compound; space group; case; functional; remark; WF [eV]
UCu2Si2; I4/mmm; (100) surface, 5.8 Å film; DFT (LDA); -; 4.32
Pd2Ni3GeSi3(010) surface; Amm2, no. 38; 21.5 Å film; hybrid DFT (HSE06); -; 4.83
BaMo3Te3; -; (0001) thin film, about 11 Å thick, with Ca for the outermost Ba; DFT (r2SCAN); -; 3.53
trititanium aluminide(10-10) surface; P6_3/mmc, no. 194; 14.8 Å film; DFT (r2SCAN); -; 3.37
Hf2VZn(110) surface; P4/mmm, no. 123; 16.2 Å film; hybrid DFT (HSE06); doubtful: the result may owe much to the strain of another method's geometry; 3.88
SrLaIn; P63/mmc; (11-20) surface, 11.2 Å film; hybrid DFT (HSE06); doubtful: the k-mesh, or the interpolation on it, may be too coarse; 3.25
Ca2AlF8(100) surface; C2/m, no. 12; 8.8 Å film; r2SCAN+D3(BJ)-ATM; -; 8.05
Mg2Ag2In; -; (100) thin film, about 8 Å thick (on the ordered crystal's own axes); DFT-PBEsol; -; 3.90
YAu2In; -; (11-20) thin film, about 9 Å thick (on the ordered crystal's own axes), with Pt for the outermost Au; DFT (LDA); -; 4.21
Mg2LaAu4Zn(11-20) surface; R-3m, no. 166; 9.0 Å film; hybrid DFT (HSE06); -; 3.77
MgYAu2(110) surface; P4/mmm, no. 123; 4.8 Å film; MS0; -; 3.54
CaRuBN(100) surface; P4/nmm, no. 129; 7.1 Å film; optB86b-vdW; -; 3.86
Mn2Rh3Ge; -; (010) thin film, about 13 Å thick (on the ordered crystal's own axes); DFT (r2SCAN); -; 4.64
BaLa2Se3(10-10) surface; P-3m1, no. 164; 11.3 Å film; DFT (r2SCAN); -; 3.31
FePdNi4(110) surface; C2/m, no. 12; 12.8 Å film; OFR2; -; 4.63
YNi2In(10-10) surface; P6_3/mmc, no. 194; 11.3 Å film; rMS-RPBEl; -; 3.28